evGW0@PBEsol gives CGa4Cl6O [R3m] (at 1 GPa) a theoretical min. direct gap of 4.813 eV. HSE06 predicts that TiNbRu2Co2 [Imm2] (biaxially strained by +0.75% in the (010) plane) has a theoretical band gap of 0.00 eV. r2SCAN gives BeHgZn3S5 [Imm2] a theoretical band gap of 1.84 eV. PBEsol predicts that CsBe4As3 [P4/mmm] (ε_[001] = +1.5%, uniaxial) has an average volume per atom of 18.5 Å3/atom. r2SCAN predicts that AlIrLi2 [I4/mmm] has a formation energy per atom of -0.38 eV per atom. PBEsol predicts that Rb2LiRhF6 [Fm-3m] has a median optical transition energy E_med of 11.84 eV. LDA predicts that W3CrO12 [Cm] has a m_e* of 0.46 m_0. optB88-vdW gives 1T-TiTe2 [P-3m1] (biaxially strained by -3% in the (11-20) plane) a density of electronic states g(E) within roughly 0.2 eV on either side of the Fermi level of 0.489 states/eV per atom, an avg. Fermi velocity v_F of 3.780 10⁵ m/s, a strain energy of 12.01 meV per atom and a mean in-plane stress σ_∥ (positive = tensile) of -2.419 GPa. WC predicts that Ca3Zn2Ga [P-3m1] (biaxially strained by +1% in the (10-10) plane) has a density of electronic states g(E) within roughly 0.4 eV on either side of the Fermi level of 0.570 states/eV per atom. LDA predicts that MnFeHfSi2 [I-4m2] has an average volume per atom of 13.2 Å3/atom. EAM (force field) predicts that Fe2PtNi9 [P4/mmm] has a lowest optical-branch frequency at the BZ center (negative for an imaginary mode) of 91.67 1/cm. PBEsol predicts that Zn2SiO4-II (ε_[001] = -2%, uniaxial) (remark: without LO-TO splitting) has a highest Γ-point phonon frequency of 916 1/cm. r2SCAN predicts that BaSrCrNbO6 [F-43m] ((001)-layered antiferromagnetic order) has a magnetic moment of 0.00 μB per atom. r2SCAN gives hexagonal Ge2Bi2Te5 ((0001) in-plane biaxial strain of -2.4%, no out-of-plane cell relaxation) a m_e* of 0.14 m_0. PBEsol gives Mn3Al2Sn [Cmmm] a compression modulus of 136 GPa. HSE06+D3(BJ) gives C10H10Br2CdN6O2 [P-1] (at the lattice parameters of C10H10Cl2CdN6O2) a theoretical band gap of 3.22 eV. HISS predicts that MoNiAg2Al6 [Amm2] (at 9 GPa) has an average volume per atom of 14.0 Å3/atom. HSE06 predicts that Zr4Ti2MoBi [Amm2] has an average volume per atom of 20.7 Å3/atom. GW (G0W0@r2SCAN) predicts that Bi2Sb4SeTe8 [Cm] ((001) in-plane biaxial strain of +3.6%, no out-of-plane cell relaxation) has a theoretical min. direct gap of 0.578 eV. PET-OMAD-S (machine-learned potential) predicts that Pd5Ag4 [C2/m] has an isotropic shear modulus μ (Hill approximation) of 47.11 GPa, a Young's modulus E in the Hill approximation of 127.9 GPa, an isotropic Poisson ratio (VRH) of 0.357, a speed of sound (longitudinal, polycrystalline) of 4.289 km s⁻¹, a polycrystalline shear wave velocity of 2.023 km s⁻¹ and a Debye characteristic temperature from elastic data of 272.2 K. SevenNet-0 (machine-learned potential) predicts that FeCo2Ga3 [P4/mmm] (remark: without LO-TO splitting) has a highest Γ-point phonon frequency of 222 1/cm. MACE-MPA-0 (machine-learned potential) predicts that SrCuO2 [Cmcm] (ε_[010] = +1%, uniaxial) has an average volume per atom of 13.9 Å3/atom. PET-OMAD-S (machine-learned potential) gives Sc5In4Sn [P4/mmm] a second-order elastic constant C44 of 50.72 GPa, an isotropic Poisson ratio (VRH) of 0.275, a speed of sound (longitudinal, polycrystalline) of 4.381 km s⁻¹, a polycrystalline shear wave velocity of 2.441 km s⁻¹ and a Debye characteristic temperature from elastic data of 290.6 K. HSE06 gives Cu6SnMoS8 [F-43m] (at 4 GPa) an average volume per atom of 18.9 Å3/atom. vdW-DF2 predicts that Co2RuNiCu3 [Fmm2] (I4mm ordered phase, 40% dissimilar pairs) has a theoretical band gap of 0.00 eV. r2SCAN predicts that WCo3 [R-3m] has a magnetic moment of 0.36 μB per atom. GFN1-xTB (tight binding) predicts that Pb3HgSe2Te2 [R-3m] has an average volume per atom of 27.2 Å3/atom. PET-OMAD-S (machine-learned potential) gives Nb4MoSi3C8 [P3m1] (biaxially strained by +0.8% in the (0001) plane) a strain energy of 1.553 meV per atom and a mean in-plane stress σ_∥ (positive = tensile) of 2.487 GPa. TM predicts that YTiNbIr2 [I-4m2] has an average volume per atom of 19.6 Å3/atom. HSE06 gives Ag2CuSn [P4/mmm] (remark: without LO-TO splitting) a highest Γ-point phonon frequency of 154 1/cm. PBEsol gives ZnMoO3 [R3c] an average volume per atom of 10.6 Å3/atom. HSE06 predicts that K2TeI6 [I4/m] (at the lattice parameters of K2TeAt6) has a m_e* of 0.62 m_0.